r2SCAN run on Ca2Ga2Rh5Sn (No. 127) finished: shortest Rh–Ga distance = 2.45 angstrom, shortest Rh–Sn distance = 2.73 angstrom, shortest Ca–Ga distance = 2.89 angstrom
HSE06 run on Zn2WMoO6 (P21/c) finished: computed minimum direct band gap = 1.31 eV
r²SCAN+U run on Ba3MnO9Pu2 (No. 150) finished: average QTAIM charge of Ba = 1.59 e, average QTAIM charge of Mn = 1.67 e, average QTAIM charge of Pu = 2.49 e, average QTAIM charge of O = -1.27 e
r2SCAN run on Y2B5 (C2/c) finished: single-crystal elastic constant C11 = 265 GPa, single-crystal elastic constant C12 = 28.3 GPa, single-crystal elastic constant C13 = 63.9 GPa, single-crystal elastic constant C22 = 339 GPa, single-crystal elastic constant C23 = 43.7 GPa, single-crystal elastic constant C33 = 308 GPa
r2SCAN run on CaLaRhPt (Amm2) finished: N(E_F) = 0.18 per eV per atom
r²SCAN+rVV10 run on Au2GeS4Sr (No. 23) finished: G = 10.6 GPa, elastic modulus (E) = 29.0 GPa, Poisson's ratio (μ) = 0.36, crystallographic density D_x = 6.00 g/cm3, bulk modulus under hydrostatic loading = 33.4 GPa, universal anisotropy factor A_U = 2.5
r2SCAN run on AsSc5Se5 (No. 12) finished: single-crystal elastic constant C44 = 38.4 GPa, single-crystal elastic constant C55 = 60.0 GPa, single-crystal elastic constant C66 = 39.5 GPa, single-crystal elastic constant C15 = -14.5 GPa, single-crystal elastic constant C25 = 1.7 GPa, single-crystal elastic constant C35 = 15.4 GPa
r²SCAN+U run on As2FeLiO7 (No. 5) finished: Fe 3d PDOS per atom integrated over occupied states = 5.6, occupied Fe 3d band center relative to the valence band maximum = -5.33 eV, As 4s PDOS per atom integrated over occupied states = 0.5, occupied As 4s band center relative to the valence band maximum = -8.73 eV, As 4p PDOS per atom integrated over occupied states = 1.2, occupied As 4p band center relative to the valence band maximum = -4.79 eV